{"compound": "Be6SiO8", "space_group": "Pmn21", "system": "temperature: 300", "method": "Boltzmann equation in r2SCAN", "r2SCAN BTE lattice thermal conductivity at 300 K, averaged over x, y and z [W/mK]": 88.54, "lowest directional κ_L at 300 K (r2SCAN) [W/mK]": 66.1, "lattice thermal conductivity anisotropy ratio κ_max/κ_min at 300 K (BTE, r2SCAN)": 1.82, "mean fractional phonon linewidth at T = 300 K from r²SCAN Boltzmann transport calculations [%]": 0.25, "off-diagonal fraction κ_OD/κ_L at 300 K (BTE, r2SCAN) [%]": 0.66}
{"compound": "CsInSb4", "space_group": "Pnma", "system": "temperature: 300", "method": "Boltzmann equation in r2SCAN", "r2SCAN BTE lattice thermal conductivity at 300 K, averaged over x, y and z [W/mK]": 1.23, "smallest eigenvalue of the κ_L tensor at 300 K (r2SCAN-BTE) [W/mK]": 0.50, "lattice thermal conductivity anisotropy ratio κ_max/κ_min at 300 K (BTE, r2SCAN)": 5.21, "mean fractional phonon linewidth at T = 300 K from r²SCAN Boltzmann transport calculations [%]": 1.09, "off-diagonal fraction κ_OD/κ_L at 300 K (BTE, r2SCAN) [%]": 6.49}
{"compound": "AuScO2", "space_group": "R-3m", "system": "temperature: 300", "method": "Boltzmann equation in r2SCAN", "r2SCAN BTE lattice thermal conductivity at 300 K, averaged over x, y and z [W/mK]": 17.83, "smallest eigenvalue of the κ_L tensor at 300 K (r2SCAN-BTE) [W/mK]": 15.53, "lattice thermal conductivity anisotropy ratio κ_max/κ_min at 300 K (BTE, r2SCAN)": 1.44, "mean fractional phonon linewidth at T = 300 K from r²SCAN Boltzmann transport calculations [%]": 1.61, "off-diagonal fraction κ_OD/κ_L at 300 K (BTE, r2SCAN) [%]": 0.81}
{"compound": "alpha-germanium telluride", "space_group": "R3m", "system": "temperature: 300", "method": "Boltzmann equation in r2SCAN+rVV10", "r2SCAN BTE lattice thermal conductivity at 300 K, averaged over x, y and z [W/mK]": 3.88, "smallest eigenvalue of the κ_L tensor at 300 K (r2SCAN-BTE) [W/mK]": 2.74, "lattice thermal conductivity anisotropy ratio κ_max/κ_min at 300 K (BTE, r2SCAN)": 1.62, "mean fractional phonon linewidth at T = 300 K from r²SCAN Boltzmann transport calculations [%]": 1.60, "off-diagonal fraction κ_OD/κ_L at 300 K (BTE, r2SCAN) [%]": 2.00, "observed": "thermal conductivity = 3 W/(m K) (300 K, lattice part)"}
{"compound": "ordered Mg0.5Zn3.5PdO5", "space_group": "P-4m2", "system": "temperature: 300, grain: 20", "method": "Boltzmann equation in r2SCAN", "r2SCAN BTE lattice thermal conductivity at 300 K, averaged over x, y and z [W/mK]": 22.53, "smallest eigenvalue of the κ_L tensor at 300 K (r2SCAN-BTE) [W/mK]": 12.40, "lattice thermal conductivity anisotropy ratio κ_max/κ_min at 300 K (BTE, r2SCAN)": 2.23, "mean fractional phonon linewidth at T = 300 K from r²SCAN Boltzmann transport calculations [%]": 0.72, "off-diagonal fraction κ_OD/κ_L at 300 K (BTE, r2SCAN) [%]": 1.86, "r2SCAN orientationally averaged lattice thermal conductivity κ_lat for 20 nm grains at 300 K [W/mK]": 7.2}
{"compound": "KLa2Ga3GeAs4O2", "space_group": "P21/m", "system": "temperature: 300", "method": "Boltzmann equation in r2SCAN", "r2SCAN BTE lattice thermal conductivity at 300 K, averaged over x, y and z [W/mK]": 5.33, "lowest directional κ_L at 300 K (r2SCAN) [W/mK]": 2.43, "r2SCAN anisotropy ratio (max/min) of the lattice thermal conductivity κ_L at 300 K": 3, "mean fractional phonon linewidth ⟨Γ/ω⟩ at T = 300 K from r²SCAN [%]": 1.2, "off-diagonal fraction κ_OD/κ_L at 300 K (BTE, r2SCAN) [%]": 5.28}
{"compound": "YTa3S6", "space_group": "P6322", "system": "temperature: 300", "method": "Boltzmann equation in r2SCAN+rVV10", "r2SCAN BTE lattice thermal conductivity at 300 K, averaged over x, y and z [W/mK]": 14.70, "smallest eigenvalue of the κ_L tensor at 300 K (r2SCAN-BTE) [W/mK]": 6.53, "lattice thermal conductivity anisotropy ratio κ_max/κ_min at 300 K (BTE, r2SCAN)": 2.87, "mean fractional phonon linewidth at T = 300 K from r²SCAN Boltzmann transport calculations [%]": 0.31, "off-diagonal fraction κ_OD/κ_L at 300 K (BTE, r2SCAN) [%]": 0.80}
{"compound": "scheelite-type lead molybdate", "system": "temperature: 300", "method": "Boltzmann equation in r2SCAN", "r2SCAN BTE lattice thermal conductivity at 300 K, averaged over x, y and z [W/mK]": 1.31, "smallest eigenvalue of the κ_L tensor at 300 K (r2SCAN-BTE) [W/mK]": 1.22, "lattice thermal conductivity anisotropy ratio κ_max/κ_min at 300 K (BTE, r2SCAN)": 1.10, "mean fractional phonon linewidth at T = 300 K from r²SCAN Boltzmann transport calculations [%]": 4.75, "off-diagonal fraction κ_OD/κ_L at 300 K (BTE, r2SCAN) [%]": 25.46, "observed": "thermal conductivity = 1.5 W/(m K) (scheelite, single crystal, 298 K)"}